According to hybrid DFT (HSE06), BaFe4O7(0001) surface (P63/m) (terminated by BaO over Fe, from the bulk band edges) has an electron affinity of 1.00 eV.

At the r2SCAN with HSE06 band edges level, Si(B) in BBa3O3P (P63/mmc) (Δμ at the growth limit of lowest defect ΔH_f) shows a formation energy with Fermi level in mid gap of 1.69 eV.

According to DFT (r2SCAN), Fe2NNb4(100) surface (Fd-3m) (terminated by half a plane of Nb over Nb) has a tensile surface stress averaged over directions of 1.8 N/m.

According to r2SCAN+U, CoO6PdPt2(021) surface (Cmmm) (terminated by 2 O over O, from the bulk band edges) has an ionization potential of 6.05 eV.

At the r2SCAN+rVV10 with HSE06 band edges level, Se(Zn) in Se4SnZn2 (I-4) (Wyckoff 2c, x = 0, y = 0.5, z = 0.25, in the chemical potential limit that most favors the defect) shows a formation energy with Fermi level at valence band top (charge +2) of 0.71 eV, a formation energy with Fermi level at valence band top (charge +1) of 0.92 eV, a formation energy with Fermi level at valence band top (charge 0) of 1.55 eV, a formation energy with Fermi level at valence band top (charge -1) of 2.95 eV and a formation energy with Fermi level at valence band top (charge -2) of 4.53 eV.

According to r2SCAN+rVV10 with HSE06 band edges, interstitial H in Ba2GeTe2Se2 (P21/m) (in the growth that favours it most) (remark: further charges may be stable) has a formation energy with Fermi level in mid gap of 1.61 eV.

At the r2SCAN with HSE06 band edges level, Ca2ThSi8O20 (I422) shows a p type limit above valence band of 1.68 eV.

At the DD-RSH-CAM level, interstitial H in AuGeAs (C2) shows a transition level above valence band (+1/0) of 0.26 eV and a transition level below conduction band (+1/0) of 0.00 eV.

According to hybrid DFT (HSE06), a configurationally random alloy of SrSi0.625Ge0.375O3 (C2/c) has a computed band gap of 5.80 eV.

At the DFT (r2SCAN) level, In3Pu(110) surface (Pm-3m) (terminated by 2 In over PuIn and, on the other side, terminated by PuIn over 2 In) shows a mean surface energy of 1.00 J/m² and a mean tensile surface stress averaged over directions of 0.4 N/m.

According to hybrid DFT (HSE06), H interstitial migration in cuprite Cu2O (q = -1) (remark: The lowest form's or the saddle's largest moves, in the smaller cell and then in HSE06, add up to over 0.8 Å, so HSE06's value is less sure) has a migration barrier (in all three dimensions) of 0.16 eV.

According to r2SCAN with HSE06 band edges, F(O) in O6Sc2W (P42/mnm) (4f site at (0.29, 0.29, 0)) (remark: further charges may be stable) has a zero phonon line (hole capture at charge 0) of 3.18 eV, a relaxation energy (hole capture at charge 0) of 0.86 eV, a mean phonon energy (hole capture at charge 0) of 90 meV, a lower bound on the Huang Rhys factor (hole capture at charge 0) of 9.6, a classical barrier to nonradiative capture (hole capture at charge 0) of 1.57 eV and an emission peak if radiative (hole capture at charge 0) of 2.32 eV.